[PBE] Cd3SSe2 in P3m1: atomic volume = 28.5 Å^3/atom
[PBEsol] GeSi2P4 in P21/m, +2.4% biaxial strain in the (100) plane: energy relative to the unstrained structure = 8.566 meV/atom, average of the two in-plane principal stresses (tension taken as positive) = 2.629 GPa
[optB86b-vdW] AlB5N6 in P-62m: calculated smallest valence-to-conduction band gap at the same k-point = 3.422 eV
[PBEsol+D3(BJ)] zinc-blende SnC, +1.6% uniaxial strain along [110]: energy relative to the unstrained structure = 2.632 meV/atom, stress along the uniaxial loading direction (positive for tension) = 3.576 GPa